Calculated properties

crystal	space group	system	functional	computed smallest direct gap [eV]
ZnHg3Se4	Amm2, orthorhombic	-	HSE06	0.411
RbKBr2F2	Cmcm, orthorhombic	under biaxial strain of +3% in the (100) plane, other dimensions fixed	MS2	2.679
LaMoN3	Pmc2_1, orthorhombic	-	HSE06	2.591
Tl3AsO4	P6_3, hexagonal	-	HSE06	3.749